HSE06 run on alpha-aluminum(III) oxide, magnesium-carbon pair (Mg_Al–C_Al), lowest-energy configuration for each charge state (remark: not checked against measurements) finished: hydrostatic strain-induced shift in formation energy for charge state q = 0 at ΔV/V = -1.5% = 127 meV, hydrostatic strain-induced shift in formation energy for charge state q = 0 at ΔV/V = +1.5% = -138 meV, formation energy at -2% (001) biaxial strain relative to the unstrained crystal, q = 0 = 39 meV, formation energy at +2% (001) biaxial strain relative to the unstrained crystal, q = 0 = -132 meV, formation energy at -1% strain under [100] uniaxial stress relative to the unstrained crystal, charge state 0, energetically most favourable orientation = 2 meV, formation energy at +1% strain under [100] uniaxial stress relative to the unstrained crystal, charge state 0, energetically most favourable orientation = -33 meV
HSE06 run on zinc-blende indium monophosphide (F-43m, No. 216), phosphorus-beryllium pair (P_In–Be_In), lowest-energy configuration for each charge state finished: formation energy relative to the unstrained crystal at -1.5% hydrostatic volume strain, charge -1, Fermi energy at the valence band edge = -227 meV, formation energy relative to the unstrained crystal at +1.5% hydrostatic volume strain, charge -1, Fermi energy at the valence band edge = 209 meV, ΔEf at -2% biaxial strain in the (001) plane, lowest-energy defect orientation, q = -1, EF = E_VBM = -429 meV, ΔEf at +2% biaxial strain in the (001) plane, lowest-energy defect orientation, q = -1, EF = E_VBM = 47 meV, strain-induced shift in formation energy for the lowest-energy defect orientation, uniaxial stress along [110], -1% strain, q = -1, EF = E_VBM = -178 meV, strain-induced shift in formation energy for the lowest-energy defect orientation, uniaxial stress along [110], +1% strain, q = -1, EF = E_VBM = -61 meV
HSE06 run on HfZrO4 (Pc), Ta on Hf's site next to a vacancy of Zr, an ordered alloy, in its lowest form at each charge (remark: not checked against measurements) finished: formation energy relative to the unstrained crystal at -1.5% hydrostatic volume strain, charge -3, Fermi energy at the valence band edge = 118 meV, formation energy relative to the unstrained crystal at +1.5% hydrostatic volume strain, charge -3, Fermi energy at the valence band edge = -125 meV, strain-induced shift in formation energy under -2% in-plane biaxial strain on (001), q = -3, EF = E_VBM = -5 meV, strain-induced shift in formation energy under +2% in-plane biaxial strain on (001), q = -3, EF = E_VBM = -192 meV, formation energy relative to the unstrained crystal at -1% strain under [100] uniaxial stress, charge -3, Fermi energy at the valence band edge = -56 meV, formation energy relative to the unstrained crystal at +1% strain under [100] uniaxial stress, charge -3, Fermi energy at the valence band edge = 38 meV
HSE06 run on 4H-carborundum, oxygen-silicon pair (O_i–Si_C), lowest-energy configuration for each charge state (remark: not checked against measurements) finished: formation energy relative to the unstrained crystal at -1.5% hydrostatic volume strain, charge -2, Fermi energy at the valence band edge = 533 meV, formation energy relative to the unstrained crystal at +1.5% hydrostatic volume strain, charge -2, Fermi energy at the valence band edge = -523 meV, strain-induced shift in formation energy under -2% in-plane biaxial strain on (001), q = -2, EF = E_VBM = 978 meV, strain-induced shift in formation energy under +2% in-plane biaxial strain on (001), q = -2, EF = E_VBM = -1360 meV, strain-induced shift in formation energy for the lowest-energy defect orientation, uniaxial stress along [100], -1% strain, q = -2, EF = E_VBM = 87 meV, strain-induced shift in formation energy for the lowest-energy defect orientation, uniaxial stress along [100], +1% strain, q = -2, EF = E_VBM = -308 meV
HSE06 run on diamond cubic elemental silicon, platinum-arsenic pair (Pt_Si–As_Si), lowest-energy configuration for each charge state finished: hydrostatic strain-induced shift in formation energy for charge state q = 0 at ΔV/V = -1.5% = 3 meV, hydrostatic strain-induced shift in formation energy for charge state q = 0 at ΔV/V = +1.5% = -4 meV, formation energy relative to the unstrained crystal at -2% biaxial strain in the (001) plane, most stable orientation, defect charge 0 = -149 meV, formation energy relative to the unstrained crystal at +2% biaxial strain in the (001) plane, most stable orientation, defect charge 0 = -169 meV, formation energy at -1% strain under [110] uniaxial stress relative to the unstrained crystal, charge state 0, energetically most favourable orientation = -98 meV, formation energy at +1% strain under [110] uniaxial stress relative to the unstrained crystal, charge state 0, energetically most favourable orientation = -63 meV
HSE06 run on monoclinic zirconium(IV) oxide (P2_1/c, No. 14), titanium-lanthanum pair (Ti_Zr–La_Zr), lowest-energy configuration for each charge state (remark: not checked against measurements) finished: formation energy relative to the unstrained crystal at -1.5% hydrostatic volume strain, charge -1, Fermi energy at the valence band edge = 195 meV, formation energy relative to the unstrained crystal at +1.5% hydrostatic volume strain, charge -1, Fermi energy at the valence band edge = -187 meV, strain-induced shift in formation energy under -2% in-plane biaxial strain on (001), q = -1, EF = E_VBM = 219 meV, strain-induced shift in formation energy under +2% in-plane biaxial strain on (001), q = -1, EF = E_VBM = -236 meV, formation energy relative to the unstrained crystal at -1% strain under [100] uniaxial stress, charge -1, Fermi energy at the valence band edge = 83 meV, formation energy relative to the unstrained crystal at +1% strain under [100] uniaxial stress, charge -1, Fermi energy at the valence band edge = -88 meV
HSE06 run on α-quartz silicon(IV) oxide, nitrogen-boron pair (N_O–B_Si), lowest-energy configuration for each charge state (remark: the supercell may bias an open shell's anisotropy; not checked against measurements) finished: formation energy relative to the unstrained crystal at -1.5% hydrostatic volume strain, charge -1, Fermi energy at the valence band edge = -37 meV, formation energy relative to the unstrained crystal at +1.5% hydrostatic volume strain, charge -1, Fermi energy at the valence band edge = 34 meV, strain-induced shift in formation energy under -2% in-plane biaxial strain on (001), q = -1, EF = E_VBM = -65 meV, strain-induced shift in formation energy under +2% in-plane biaxial strain on (001), q = -1, EF = E_VBM = 49 meV, strain-induced shift in formation energy for the lowest-energy defect orientation, uniaxial stress along [100], -1% strain, q = -1, EF = E_VBM = -31 meV, strain-induced shift in formation energy for the lowest-energy defect orientation, uniaxial stress along [100], +1% strain, q = -1, EF = E_VBM = -13 meV
HSE06 run on monoclinic hafnium(IV) oxide, lithium-scandium pair (Li_i–Sc_Hf), lowest-energy configuration for each charge state (remark: not checked against measurements) finished: hydrostatic strain-induced shift in formation energy for charge state q = 0 at ΔV/V = -1.5% = 38 meV, hydrostatic strain-induced shift in formation energy for charge state q = 0 at ΔV/V = +1.5% = -36 meV, formation energy at -2% (001) biaxial strain relative to the unstrained crystal, q = 0 = 81 meV, formation energy at +2% (001) biaxial strain relative to the unstrained crystal, q = 0 = -78 meV, formation energy change ΔE_form of the defect in charge state 0 (uniaxial stress ∥ [100], -1% strain) = 36 meV, formation energy change ΔE_form of the defect in charge state 0 (uniaxial stress ∥ [100], +1% strain) = -36 meV
HSE06 run on w-aluminium nitride, sulfur-boron pair (S_N–B_Al), lowest-energy configuration for each charge state (remark: not checked against measurements) finished: formation energy relative to the unstrained crystal at -1.5% hydrostatic volume strain, charge -1, Fermi energy at the valence band edge = 131 meV, formation energy relative to the unstrained crystal at +1.5% hydrostatic volume strain, charge -1, Fermi energy at the valence band edge = -134 meV, strain-induced shift in formation energy under -2% in-plane biaxial strain on (001), q = -1, EF = E_VBM = 386 meV, strain-induced shift in formation energy under +2% in-plane biaxial strain on (001), q = -1, EF = E_VBM = -445 meV, strain-induced shift in formation energy for the lowest-energy defect orientation, uniaxial stress along [100], -1% strain, q = -1, EF = E_VBM = -7 meV, strain-induced shift in formation energy for the lowest-energy defect orientation, uniaxial stress along [100], +1% strain, q = -1, EF = E_VBM = -119 meV
HSE06 run on cubic aluminium arsenide, scandium-on-aluminum substitution, lowest-energy configuration for each charge state (remark: not checked against measurements) finished: hydrostatic strain-induced shift in formation energy for charge state q = 0 at ΔV/V = -1.5% = 78 meV, hydrostatic strain-induced shift in formation energy for charge state q = 0 at ΔV/V = +1.5% = -76 meV, formation energy at -2% (001) biaxial strain relative to the unstrained crystal, q = 0 = 94 meV, formation energy at +2% (001) biaxial strain relative to the unstrained crystal, q = 0 = -119 meV, formation energy change ΔE_form of the defect in charge state 0 (uniaxial stress ∥ [110], -1% strain) = 24 meV, formation energy change ΔE_form of the defect in charge state 0 (uniaxial stress ∥ [110], +1% strain) = -28 meV
HSE06 run on rutile tin(IV) oxide (P4_2/mnm, No. 136), mercury-on-tin substitution, lowest-energy configuration for each charge state (remark: the supercell may bias an open shell's anisotropy; not checked against measurements) finished: hydrostatic strain-induced shift in formation energy for charge state q = 0 at ΔV/V = -1.5% = 86 meV, hydrostatic strain-induced shift in formation energy for charge state q = 0 at ΔV/V = +1.5% = -86 meV, formation energy at -2% (001) biaxial strain relative to the unstrained crystal, q = 0 = 86 meV, formation energy at +2% (001) biaxial strain relative to the unstrained crystal, q = 0 = -86 meV, formation energy change ΔE_form of the defect in charge state 0 (uniaxial stress ∥ [100], -1% strain) = 7 meV, formation energy change ΔE_form of the defect in charge state 0 (uniaxial stress ∥ [100], +1% strain) = -11 meV
HSE06 run on beta-gallium sesquioxide (C2/m, No. 12), hydrogen-zirconium pair (H_i–Zr_Ga), lowest-energy configuration for each charge state (remark: the pair may not be bound; not checked against measurements) finished: formation energy relative to the unstrained crystal at -1.5% hydrostatic volume strain, charge +2, Fermi energy at the valence band edge = 199 meV, formation energy relative to the unstrained crystal at +1.5% hydrostatic volume strain, charge +2, Fermi energy at the valence band edge = -195 meV, strain-induced shift in formation energy under -2% in-plane biaxial strain on (001), q = +2, EF = E_VBM = 358 meV, strain-induced shift in formation energy under +2% in-plane biaxial strain on (001), q = +2, EF = E_VBM = -160 meV, formation energy relative to the unstrained crystal at -1% strain under [100] uniaxial stress, charge +2, Fermi energy at the valence band edge = 33 meV, formation energy relative to the unstrained crystal at +1% strain under [100] uniaxial stress, charge +2, Fermi energy at the valence band edge = -29 meV